Calculated properties

Task: estimate the r2SCAN+rVV10 result for ZnHPO4·H2O in P1.
Answer: formation energy -1.69 eV per atom

Task: estimate the r2SCAN result for TiCrB₄ in P6/mmm, no. 191.
Answer: density 4.85 g/cm³, energy above competing phases 14 meV/atom, cohesive energy 6.21 eV/atom and states at Fermi level 0.29 per eV per atom

Q: What does r2SCAN give for Mn₂GaPaO₆ in R3, no. 146?
A: The shear modulus is 42 GPa and the Young's modulus is 114 GPa.

Q: What does PBEsol give for Pt5B2 in C2/c?
A: The magnetic moment is 0.00 μB per atom.